Computed values

crystal  symmetry  case  method  remark  result
Cu2Al3  P-3m1, no. 164  single-crystalline, (0001) top surface, in-plane current with I ⟂ [11-20], specularity parameter p = 0 at all surfaces  r2SCAN + a Boltzmann size-effect model  not checked against measurements; its bulk resistivity comes from a calculation that missed its lab check  electrical resistivity as a 5 nm thin film at 295 K 22.0 μΩ cm; electrical resistivity as a 10 nm thin film at 295 K 14.3 μΩ cm; electrical resistivity as a 20 nm thin film at 295 K 10.1 μΩ cm
amorphous phase of In-Ga-Zn-O with 3:1:1 cation stoichiometry  -  O atom (bonded to 2 In and 1 Ga; 2.82 Å from the defect) at an O vacancy (charge 0; the missing O was bonded to 3 In; nearest metals In at 1.7 Å, In at 1.8 Å, In at 2.2 Å, In at 3.2 Å and Ga at 3.6 Å)  HSE06 on r2SCAN geometries  such values missed their lab check; a learned potential made the glass  ¹⁷O quadrupolar coupling constant C_Q 4.08 MHz